Computed values

## hydrogen-passivated (2×1) reconstruction of the silicon (001) surface, outside the reaction site, reaction SiH2Br2(g) → SiH2Br* + Br* (dissociative adsorption) at neighbouring atoms of two dimers in one row (bare Si and bare Si), periodic surface cell, 2.36 nm²
HSE06-D3(BJ)//r2SCAN+rVV10 results
remark: r2SCAN+rVV10 missed its lab check on barriers; a barrierless path may exist
activation energy with respect to the adsorbed reactant: -0.01 eV
ΔE<sub>TS</sub> with reactants at infinite separation as reference: -0.70 eV
E<sub>a</sub>,rev: 2.19 eV
overall kinetic barrier (largest cumulative energy climb between any state and a later one): 0.00 eV